Simulation summary

formula & symmetry & method & calculated energy gap [eV] & expt. \\
\hline
LiMgCl3 & #12 & hybrid DFT (HSE06) & 6.75 & - \\
TlGaF6 & P312 & hybrid DFT (HSE06) & 4.59 & - \\
CeNH & R-3m & hybrid DFT (HSE06) & 2.20 & - \\
ThBrF3 & Pnma & hybrid DFT (HSE06) & 5.09 & - \\
CsCu(OH)2 & #14 & r2SCAN+rVV10 & 3.05 & - \\
B2 LaIn & - & DFT (r2SCAN) & 0.00 & - \\
K2ZnI4 & #11 & hybrid DFT (HSE06) & 4.19 & - \\
chalcopyrite ZnSnAs2 & - & hybrid DFT (HSE06) & 0.76 & band gap = 0.67 eV \\
TaGeSb & #129 & DFT (r2SCAN) & 0.00 & - \\
UCu4Si2 & #65 & DFT (r2SCAN) & 0.00 & - \\
ZrNBr & #59 & r2SCAN+rVV10 & 2.21 & - \\
Zr3ICl2 & #12 & optB86b-vdW & 0.00 & - \\